First-principles data

otherwise H-covered 4H-SiC(000-1) with bilayer steps, reaction SiHCl3(g) → SiCl3* + H* (dissociative adsorption) at two neighbouring atoms of a step's edge (bare Si and bare Si), 2.62 nm² cell
functional: RPBE//r2SCAN+rVV10
remark: not checked against measurements; a structure isn't fully relaxed; its electronic state is in doubt
reactant adsorption energy (negative if bound): 0.15 eV
overall reaction energy, from the separated reactants to the product: -2.06 eV

second transition state in the aqueous cleavage of the Hf-O bond of Hf(OH)3-OZr(OH)3 (a cluster model of doped or mixed HfO2) by HCl, 3 further explicit waters, etchant at 1 mol/L, its parts already together, a path on which the metal first binds the new group; at this point: Hf-O breaks
functional: B3LYP-D4/C-PCM
Hf(central)–O(leaving) bond length: 3.346 Å
magnitude of the imaginary vibrational frequency: 123 cm-1

slab model of the orthorhombic Pbcn ZrO2 (010) surface (free-standing, 8 cation layers), indexed on a 5.0 × 5.6 × 5.2 Å cell, bare
functional: HSE06 on r2SCAN+rVV10 geometries
remark: not checked against measurements; the Pbcn crystal isn't quite a minimum; the film left that phase as it relaxed, and what it became depends on the search; the k-mesh can miss a band edge
IP (average of both sides): 8.23 eV
electron affinity E_vac − EC (avg. of both sides): 3.16 eV
calculated bandgap (counting any surface states): 5.1 eV

CHNH* → CNH* + H* step on the Si-terminated RhSi(011) slab (MnP prototype, axes b < a < c)
functional: r2SCAN+rVV10//rev-vdW-DF2
remark: not checked against measurements
ΔEr (each adsorbed species calculated separately): 0.75 eV

bare ruthenium(0001), HfCl4 adsorbed on a full inhibitor layer of butanoic acid (bound by nPrCOOH → C4H7O2* + ½ H2; 6.3 per nm²), less one molecule per cell,, 1.57 nm² cell
functional: optB88-vdW//r2SCAN+rVV10
remark: not checked against measurements
E_ads of the molecule (negative = bound): -0.46 eV

gas-phase reaction Mo(C6H6)2 → Mo(C6H6) + C6H6
functional: PBE0-D3(BJ)
remark: not checked against measurements
bond strength as the dissociation enthalpy at T = 298 K: 339.5 kJ/mol
entropy change of the reaction at 298 K and 1 bar: 181 J/(mol K)

monoclinic HfO2 [P21/c], F on O's site next to Si on Hf's site, in its lowest form at each charge
functional: hybrid DFT (HSE06)
remark: its two charges lie on unlike sites or axes; not checked against measurements
transition level ε(0/1-) measured from the VBM: 4.73 eV
d(ET − EV)/dp, 0/-1 level: 42 meV/GPa
d(EC − ET)/dp, 0/-1 level: -42 meV/GPa

Sc2Pd [Fd-3m, #227], r2SCAN structure
functional: LAK + Boltzmann transport with a constant mean free path
remark: the same calculation in r2SCAN missed its lab check; it has a gap, or nearly one, in some functional, so may be no metal
apparent carrier conc. n_Hall at 295 K (from magnitude of avg. RH): 53.8 ×10²² cm⁻³
Hall mobility at 295 K normalized to a 1 nm mean free path: 0.0283 cm² V⁻¹ s⁻¹

rutile GeO2, Mo at the Ge position, in its lowest form at each charge
functional: hybrid DFT (HSE06)
remark: the supercell may bias an open shell's anisotropy; not checked against measurements
change in defect formation energy at -1.5% volumetric strain under hydrostatic deformation, charge state 0: 151 meV
change in defect formation energy at +1.5% volumetric strain under hydrostatic deformation, charge state 0: -140 meV
change in defect formation energy at -2% biaxial strain in the (001) plane for charge state 0: 190 meV
change in defect formation energy at +2% biaxial strain in the (001) plane for charge state 0: -112 meV
ΔE^f (q = 0, σ ∥ [100], ε = -1%): 21 meV
ΔE^f (q = 0, σ ∥ [100], ε = +1%): -21 meV

atomic N on GaN(0001) with a 3:1 mix of OH and H2O on the top-layer Ga atoms, coverage 0.95 per nm², reacted: NOH2 (with H2O from the surface, on Ga)
functional: ωB97M-V//r2SCAN+rVV10
remark: not checked against measurements; the slab has an unscreened polarization field; the surface is metastable, as it has a lower form; other products may be lower
energy of reactive adsorption from the gas phase, negative for exothermic adsorption: -2.05 eV

perovskite SrTiO3 with 3 Ba for Sr in 4 formula units, lowest arrangement found, (001) film at -2% biaxial strain, space group P4mm
functional: r2SCAN+rVV10
remark: not checked against measurements; for one orientation of the dopants
effective number of neighbours coordinating strontium: 11.6
maximum atomic displacement of Sr relative to its ideal position: 0.16 Å
mean distance between titanium and its coordinating neighbours: 1.938 Å
shortest Ti bond length: 1.824 Å
effective number of neighbours coordinating titanium: 5.3
maximum atomic displacement of Ti relative to its ideal position: 0.21 Å

H-occupied O vacancy in amorphous In-Zn oxide with In:Zn = 2:1, mean over sites
functional: HSE06 (relaxed in HSE06) + transition-state theory with r2SCAN prefactors
remark: a learned potential made the glass; not checked against measurements; in r2SCAN it would probably ionise first at some sites
log10(k/s⁻¹) for the lowest-barrier M–H → hydroxyl conversion at 100 °C, q = +1: -2.0
log10(k/s⁻¹) for the lowest-barrier M–H → hydroxyl conversion at 250 °C, q = +1: 2.3
log10(k/s⁻¹) for the lowest-barrier M–H → hydroxyl conversion at 400 °C, q = +1: 4.7

β-Si3N4, Si self-interstitial, charge +1, spin 1/2, about S6 symmetry, nucleus: Si with 6 N at 2.51 to 2.53 Å and 6 Si at 2.84 to 2.85 Å, part of the defect and with the most spin
functional: hybrid DFT (HSE06)
remark: the isotropic part lacks core polarization
smallest-magnitude principal value of the ²⁹Si hyperfine tensor: -51.0 MHz
intermediate-magnitude principal value of the ²⁹Si hyperfine tensor: 239 MHz
²⁹Si HF tensor principal value Aii (largest in magnitude): 239 MHz

isolated system of one neutral iron atom and one neutral cesium atom, lowest electronic state found, relative to the separate atoms
functional: scalar-relativistic LDA
remark: not checked against measurements
pair interaction energy at an interatomic distance of 1.3 Å: 38.23 eV
pair interaction energy at an interatomic distance of 1.4 Å: 23.78 eV
pair interaction energy at an interatomic distance of 1.5 Å: 14.48 eV
pair interaction energy at an interatomic distance of 1.6 Å: 8.499 eV
pair interaction energy at an interatomic distance of 1.8 Å: 2.414 eV
pair interaction energy at an interatomic distance of 2 Å: 0.189 eV

one Ne atom on free-standing monolayer h-BN with a triangular nine-atom hole (six B and three N) whose 9 rim atoms each carry one H
functional: RPBE-D3(0) on r2SCAN+rVV10 geometries
remark: r2SCAN+rVV10 missed its lab check on the few such cases measured
E(physisorbed system) − E(clean surface) − E(free adsorbate): -0.075 eV

insertion SiF4(g) + SiH2(g) → SiH2FSiF3(g)
functional: transition-state theory with Eckart tunneling on ωB97M-V//ωB97X-D3(BJ)
remark: this method missed its lab check on rates; may be far slower at low pressure
log10(k∞/cm³ molecule⁻¹ s⁻¹) at 100 °C: -15.0
log10(k∞/cm³ molecule⁻¹ s⁻¹) at 200 °C: -14.5
log10(k∞/cm³ molecule⁻¹ s⁻¹) at 300 °C: -14.2
log10(k∞/cm³ molecule⁻¹ s⁻¹) at 400 °C: -13.9

Rh(cyclo[CCHCHCHCH])(CO)2 surface species on (211)-oriented rhodium
functional: rev-vdW-DF2
q_Bader(ads): -0.54 e
change in work function due to adsorption of one adsorbate per 1.78 nm²: 0.03 eV
ω_max of the adsorbate (harmonic): 3107 cm-1

F⁺ fragment ion production via e⁻ + WF2(OH) → WF(OH) + F⁺ + 2e⁻ in the gas phase
functional: PBE0-D3(BJ)//ωB97X-D3(BJ)
remark: not checked against measurements; a ground state's spin is unsure
thermochemical threshold at 0 K: 22.91 eV

ZB GaAs, Be at the Ga position
functional: DD-RSH-CAM
remark: this method missed its lab check
highest thermodynamically stable charge state: 0.00 e
minimum stable charge state: -1 e

perovskite BiScO3, stress-free, space group R3c, pseudocubic axes a ≤ b ≤ c
functional: r2SCAN+rVV10
remark: not checked against measurements; the cell is polar, so this may be a frozen ferroelectric's response
P_ion (formal charges): 73.3 μC/cm²

the reaction Mo(N(CH3)2)4* → Mo(CH3NCH2)(N(CH3)2)3* + H* on Mo(110) precovered with 14.3 Si per nm², 1.75 nm² cell
functional: harmonic transition-state theory on rev-vdW-DF2
remark: this method missed its lab check on clean surfaces' barriers
log10 γ at 300 °C, γ = reaction probability per gas-surface collision: 0.0

α-quartz SiO2, Al at the Si position adjacent to H at an interstitial site, charge -1, spin 1/2, about C1 symmetry, nucleus: O with 2 Si at 1.60 to 1.61 Å, 2.34 Å from the atom with the most spin
functional: r2SCAN on HSE06 geometries
remark: this charge is never the stable one
e²qQ/h for ¹⁷O: -5.35 MHz
spin density integrated over the atom's Voronoi cell: 0.026 electrons

interstitial O2 in an amorphous In–Ga–Zn oxide with atomic ratio In:Ga:Zn = 10:1:1, at a site beside a void where it rests at charge 0 as a triplet O2 molecule, with O bonded to Zn at 2.32 Å, and O bonded to no metal, Fermi level at the conduction band minimum, against O2 gas
functional: hybrid DFT (HSE06)
remark: a learned potential made the glass; not checked against measurements, and a related check on crystals missed; without dispersion; one site in one model
formation energy in charge state 0: 0.62 eV
formation energy in charge state -1: 0.31 eV
formation energy in charge state -2: 0.37 eV

gas-phase dissociative ionization e⁻ + Co(CO)(NO)(NCMe) → Co(CO)(NCMe)⁺ + NO + 2 e⁻, NCMe: acetonitrile
functional: B2GP-PLYP-D3(BJ)//ωB97X-D3(BJ)
remark: not checked against measurements
thermochemical threshold at 0 K: 6.98 eV

reaction AlH(iPr-amd)* → Al(iPr-amd)* + H* on Al/Ni-terminated NiAl(110), iPr-amd: N,N'-diisopropylacetamidinate
functional: harmonic transition-state theory on optB88-vdW//rev-vdW-DF2
remark: the same calculation in rev-vdW-DF2 missed its lab check on barriers
log10(kf/s⁻¹) at 200 °C: 12.0
log10(kf/s⁻¹) at 300 °C: 12.2
log10(kf/s⁻¹) at 400 °C: 12.3
log10(k_rev/s⁻¹) at 300 °C, per site at unit coverages: 11.5

(10-14) MgCl2 surface, reaction Mg(en)* + 2 Cl* → Mg vacancy + MgCl2(en)(g) (en = ethylenediamine) at a top Mg atom (originally bonded to 5 Cl), 1.56 nm² cell
functional: rev-vdW-DF2//r2SCAN+rVV10
remark: not checked against measurements
etch product desorption energy: 2.72 eV

α-Al2O3, Sn at the Al position, charge +1, atom: O with 3 Al at 1.85 to 2.02 Å and 1 Sn at 1.97 Å, 2.0 Å from the defect
functional: r2SCAN ΔSCF
remark: such values missed their lab check
O 1s BE shift vs. pristine crystal: 0.85 eV
initial-state contribution to the O 1s core-level shift relative to the perfect crystal: 1.14 eV
screening contribution to the O 1s binding-energy shift with respect to the pristine crystal: -0.29 eV

o-Hf0.5Zr0.5O2 (Pca2₁, polar), (001) film at -3% biaxial strain, one quasi-random Hf16Zr16O64 cell
functional: r2SCAN+rVV10
average Bader charge of Hf: 2.72 e
average Bader charge of Zr: 2.68 e
average Bader charge of O: -1.35 e

gas-phase reaction AlF3(AsH3) → AlF3 + AsH3
functional: CCSD(T)//PBE0-D3(BJ)
bond strength as the dissociation enthalpy at T = 298 K: 63.4 kJ/mol

O vacancy in an O-enriched stack of amorphous SiO2 between Mo(110) electrodes, 1.8 extra O per nm², 7.7 Å from the electrode's outer plane at interface 2, in the amorphous SiO2, at a site bonded to 2 Si, 8.9×10¹³ per cm²
functional: DFT (r2SCAN)
remark: one site in one model; includes a wider rearrangement of the stack; not checked against measurements
E_f at the electrode's EF (O2 molecule reference): 5.35 eV
E_scav(O), this site → interstitial in the electrode interior (negative = exothermic): 4.38 eV

the reaction Rh(acac)(CO)2(g) + 2 Al(CH3)2Cl(g) → RhAl(s) + Al(CH3)Cl2(g) + CH3CCC(CH3)O(g) + C2H2(g) + 3 CO(g) + 4 H2(g), acac: acetylacetonate
functional: CCSD(T) with measured sublimation enthalpies and rev-vdW-DF2's formation energy of the solid
ΔHr at 298 K: 4.55 eV

one CO molecule on free-standing monolayer h-BN with a six-atom hole (one ring) whose 6 rim atoms each carry one H
functional: rev-vdW-DF2 on r2SCAN+rVV10 geometries
remark: r2SCAN+rVV10 missed its lab check on the few such cases measured; partly strain, at r2SCAN+rVV10's lattice constant
permeation transition-state energy relative to the gas phase: 1.26 eV
barrier to pass through the sheet from its deepest physisorption well: 1.37 eV